* BiHgBa<sub>2</sub>Sb (space group P2<sub>1</sub>/m): BLYP energy of formation -0.9 eV/atom
* ordered MgS₀.₂₅Se₀.₂₅Te₀.₅ (space group P3m1): GGA-PBEsol energy of formation -1.0 eV/atom
* NiAuCaGe<sub>2</sub> (space group I-4m2): HSE energy of formation -0.4 eV/atom
* PbSr<sub>3</sub>O<sub>4</sub> (space group Amm2): r²SCAN energy of formation -2.5 eV/atom
* Al<sub>3</sub>NiIrRu (space group P4mm): r²SCAN-L energy of formation -0.8 eV/atom
* Ir<sub>2</sub>LaSiAs (space group I4mm): r²SCAN+SOC energy of formation -0.9 eV/atom
* RuZrBr<sub>6</sub> (space group P31m): r²SCAN+rVV10 energy of formation -1.4 eV/atom
* Bi<sub>3</sub>Al<sub>2</sub>Ga<sub>2</sub>Sb (space group C2): PET-MAD-S 1.6 (machine-learned potential) energy of formation -0.1 eV/atom
* Au<sub>2</sub>PtCuLa<sub>2</sub>Ge<sub>4</sub> (space group C222): TM (remark: doubtful: it includes the strain energy of another functional's geometry) energy of formation -0.7 eV/atom
* HgZn<sub>3</sub>Ca<sub>4</sub>As<sub>4</sub> (space group P1): LDA (remark: doubtful: it includes the strain energy of another functional's geometry) energy of formation -0.8 eV/atom
* WSTe (space group C2/m): SevenNet-l3i5 (machine-learned potential) (remark: doubtful: it includes the strain energy of another functional's geometry) energy of formation -0.3 eV/atom
* Al<sub>5</sub>Ga<sub>2</sub>As<sub>5</sub>P<sub>2</sub> (space group R3m): PET-OMat-S (machine-learned potential) energy of formation -0.5 eV/atom
* SnTiS<sub>2</sub>Te<sub>2</sub> (space group P3m1): mBEEF (remark: doubtful: it includes the strain energy of another functional's geometry) energy of formation -0.6 eV/atom
* Ti<sub>2</sub>NbHfN<sub>2</sub> (space group Pm): HSE energy of formation -1.3 eV/atom
* La4P3Se (space group I4/mmm): HSE (remark: doubtful: it includes the strain energy of another functional's geometry) energy of formation -2.0 eV/atom
* HfZrPt2S8 (space group C2/m): vdW-DF (remark: doubtful: it includes the strain energy of another functional's geometry) energy of formation -1.1 eV/atom